Simulation summary

Compound	Symmetry	Theory	DOS near EF (about ±0.2 eV) [states/eV per atom]
monoclinic MoCrPAs3	Cm, monoclinic	HSE06	0.115